DFT-r2SCAN gives YAg5Se4 (Immm) a ΔHf of -0.6 eV/atom.

r2SCAN+rVV10 gives RuOBr2 (Immm) a conduction-band effective mass of 0.54 mₑ.

r2SCAN+rVV10 shifted to the HSE06 gap gives LiTlHg2S4 (I-42m) a n(E ⊥ c) at 589 nm of 2.83 and a refractive index at 589 nm for light polarized along c of 2.88.

DFT-r2SCAN predicts that Sc5SiO5 (C2/m) has a mean atoms-in-molecules (AIM) charge on Sc of 1.81 e, a mean atoms-in-molecules (AIM) charge on Si of -1.90 e and a mean atoms-in-molecules (AIM) charge on O of -1.43 e.

r2SCAN+rVV10 gives NH4Gd(C2O4)2·H2O (P2/c) a hole eff. mass (in-plane) of 3.3 mₑ, a mh* (DOS) of 6.6 mₑ, a valence band effective density of states Nv at 300 K of 4.2e+20 cm⁻³, a splitting between the top valence band and the next same-spin band of 0.10 eV and a splitting between the highest spin-up and highest spin-down valence states of 0.02 eV.

r2SCAN+rVV10 shifted to the HSE06 gap predicts that SrBiSe3 (C2/m) has a zero-frequency electronic refractive index of 3.22, an ε∞ of 10.4, a 589 nm refractive index of 4.37, a zero-frequency electronic birefringence Δn(0) of 0.499, a refractive-index anisotropy at 589 nm of 1.181 and an E_onset (direct absorption, α = 1/μm) of 1.61 eV.

DFT-r2SCAN predicts that MgNi4P3 (P4/mmm) has a minimum P–P interatomic distance of 2.18 Å, a Ni–P nearest-neighbor distance of 2.20 Å and a Mg–P nearest-neighbor distance of 2.89 Å.

r2SCAN+rVV10 predicts that Tl5PaS6 (C2/m) has a Tl 6s orbital occupancy per atom of 1.7, a DOS-weighted average of E − EF over occupied Tl 6s states of -4.57 eV, a Tl 6p orbital occupancy per atom of 1.0, a Pa 6d orbital occupancy per atom of 2.7, a Pa 5f orbital occupancy per atom of 1.6 and a DOS-weighted average of E − EF over occupied Pa 5f states of -1.69 eV.